Calculated properties

Ca6Mg2O (Fm-3m) / DFT-HSE06 / density of electronic states g(E) within roughly 0.4 eV on either side of the Fermi level 0.589 states/eV per atom
V2GaC (P63/mmc) / HISS / density of electronic states g(E) within roughly 0.4 eV on either side of the Fermi level 0.420 states/eV per atom
ZrPd$_2$Sb (P6$_3$/mmc), Ge dopant on a Sb site (Ge$_\text{Sb}$), substituted fraction x = 1/8 / DFT (LDA) / density of electronic states g(E) within roughly 0.4 eV on either side of the Fermi level 0.555 states/eV per atom
CaIn$_2$Bi (P4/mmm) / HSE12 / density of electronic states g(E) within roughly 0.4 eV on either side of the Fermi level 0.368 states/eV per atom
In7As5Sb2 (C2/m) / DFT-HSE06 / density of electronic states g(E) within roughly 0.4 eV on either side of the Fermi level 0.449 states/eV per atom
Ca$_2$MgCu$_4$ (I4/mcm) / DFT-r2SCAN / density of electronic states g(E) within roughly 0.4 eV on either side of the Fermi level 0.427 states/eV per atom
Ni$_3$InSnSe$_2$ (R-3m), neutral antisite Sn on the In sublattice (Sn$_\text{In}$), supercell size: 28 atoms / vdW-DF-cx / density of electronic states g(E) within roughly 0.4 eV on either side of the Fermi level 0.564 states/eV per atom
SrAu3Zn2 (P6/mmm), Al substituting for Zn, 1 in 12 / WC / density of electronic states g(E) within roughly 0.4 eV on either side of the Fermi level 0.386 states/eV per atom